Computed values

[r2SCAN+rVV10 with HSE06 band edges] BS2 (P2_1/c), phosphorus substitutional on sulfur, site 4e at 0.39 0.74 0.78: transition level above valence band (+1/0) = 0.43 eV, transition level below conduction band (+1/0) = 2.84 eV, transition level above valence band (0/-1) = 2.04 eV, transition level below conduction band (0/-1) = 1.22 eV
[r²SCAN] Hf3O3N2(110) slab (Cmcm), top layer 2 N, then O: filled surface states above valence top = 0.29 eV, tensile surface stress averaged over directions = 1.5 N/m
[r²SCAN] La3Ni2B2N3(110) slab (I4/mmm), top layer La3B2N3, then 2 Ni and, on the other side, top layer 2 Ni, then La3B2N3: mean surface energy = 1.14 J/m², mean tensile surface stress averaged over directions = 1.5 N/m
[r²SCAN] rock salt TiC(100) slab, top layer TiC, then TiC: surface energy = 1.78 J/m²; vs measured: TiC (Fm-3m): mean surface energy 1.19 J/m² (polycrystal)
[r2SCAN with HSE06 band edges] γ-Ca2SiO4 (Pnma), interstitial Si (remark: further charges may be stable): transition level above valence band (+4/+2) = 2.83 eV, transition level below conduction band (+4/+2) = 3.10 eV, transition level above valence band (+2/+1) = 3.45 eV, transition level below conduction band (+2/+1) = 2.48 eV, transition level above valence band (+1/0) = 4.71 eV, transition level below conduction band (+1/0) = 1.22 eV
[HSE] BaTeSe3(001) slab (Pnma), top layer Se, then Ba, from the bulk band edges: electron affinity = 3.16 eV
[r²SCAN] Bi3ScO6 (R-3), (10-10) surface, ending in Bi over Bi, O (out of 3 O), O, 2 O (out of 3 O) and BiO: filled surface states above valence top = 0.10 eV, tensile surface stress averaged over directions = 0.3 N/m
[HSE] GaAs (gallium arsenide), vacancy–indium complex (V(As)–In(Ga)): transition level above valence band (+1/-1) = 0.83 eV, transition level below conduction band (+1/-1) = 0.51 eV, transition level above valence band (-1/-2) = 1.30 eV, transition level below conduction band (-1/-2) = 0.04 eV